Simulation summary

When In5P4Sb [Imm2] is calculated with hybrid DFT (HSE06), the calculated smallest direct gap is 0.633 eV.